* yttrium tetraboride (YB₄) [P4/mbm]: isotropic Eliashberg theory in r2SCAN isotropic Eliashberg T_c 0.0 K
* LaNiCuGe2 [P4/nmm]: isotropic Eliashberg theory in r2SCAN isotropic Eliashberg T_c 0.0 K
* Nb3Mo3Al2 [R32]: isotropic Eliashberg theory in PBEsol isotropic Eliashberg T_c 8.5 K
* Ta₂Zr₂C₃ [C2/m], spin-orbit: if heavy: Eliashberg theory (on r2SCAN's linear response, with PBEsol's spin-orbit correction) isotropic Eliashberg T_c 0.7 K, T_c (anisotropic Eliashberg, r2SCAN, any SOC correction included) 1.4 K, electron-phonon coupling constant λ 0.42, logarithmic moment ω_log of the Eliashberg spectral function at the r2SCAN level, after any spin-orbit correction 30.1 meV, Sommerfeld constant from r2SCAN with any spin-orbit coupling correction included 7.16 mJ/(mol K²), clean-limit λ_L (r2SCAN, SOC-corrected where applicable) 72 nm
* Ti₈C₄N [R3̄m]: isotropic Eliashberg theory in r2SCAN isotropic Eliashberg T_c 0.0 K
* InPdSr [Pnma]: isotropic Eliashberg theory in r2SCAN isotropic Eliashberg T_c 0.0 K
* Pm3CO2 [C2/c]: isotropic Eliashberg theory in r2SCAN isotropic Eliashberg T_c 0.4 K
* TiSc₄N₅ [C2/m], spin-orbit: if heavy: isotropic Eliashberg theory in r2SCAN isotropic Eliashberg T_c 0.0 K
* B2 ZnCu: isotropic Eliashberg theory in r2SCAN isotropic Eliashberg T_c 0.0 K
* Sr2ZnSi3 [Imm2], spin-orbit: if heavy: isotropic Eliashberg theory in r2SCAN isotropic Eliashberg T_c 1.8 K
* Cd₃RhLa [Pnma], spin-orbit: if heavy: isotropic Eliashberg theory in r2SCAN isotropic Eliashberg T_c 1.3 K
* Ga₃Nb [I4/mmm]: isotropic Eliashberg theory in PBEsol isotropic Eliashberg T_c 0.0 K
* ScO [Pmmn]: isotropic Eliashberg theory in r2SCAN isotropic Eliashberg T_c 0.0 K
* MoLaGe₃ [P6₃/mmc]: isotropic Eliashberg theory in PBEsol isotropic Eliashberg T_c 0.3 K
* Li3Au13 [Amm2]: isotropic Eliashberg theory in r2SCAN isotropic Eliashberg T_c 0.0 K
* RhLaGe₂ [Cmcm]: isotropic Eliashberg theory in r2SCAN isotropic Eliashberg T_c 1.8 K
* Y2NiGaGe5 [Amm2]: isotropic Eliashberg theory in PBEsol isotropic Eliashberg T_c 1.1 K
* Sc₄As₃Se [Cmmm]: isotropic Eliashberg theory in r2SCAN isotropic Eliashberg T_c 0.0 K
* ordered Sc₁.₅Al₀.₅N [P6₃/mmc]: isotropic Eliashberg theory in r2SCAN isotropic Eliashberg T_c 1.1 K
* PaCu2In [Fm-3m]: isotropic Eliashberg theory in r2SCAN isotropic Eliashberg T_c 0.0 K
* Y2Ni2Ga [Immm]: isotropic Eliashberg theory in r2SCAN isotropic Eliashberg T_c 0.2 K
* Al₅Si [Cmmm]: isotropic Eliashberg theory in r2SCAN isotropic Eliashberg T_c 4.3 K
* ScLaSi₃ [Cmcm]: isotropic Eliashberg theory in r2SCAN isotropic Eliashberg T_c 0.2 K
* InRuSc₂ [Fm3̄m], spin-orbit: if heavy: isotropic Eliashberg theory in r2SCAN isotropic Eliashberg T_c 0.0 K